DFT results

Task: estimate the HSE result for Cd3HgMgSeTe4 (P1, No. 1) (remark: doubtful: it includes the strain energy of another functional's geometry).
Answer: energy of mixing from Cd4HgSeTe4 and Mg4HgSeTe4 in the I-4 structure 0.549 meV/atom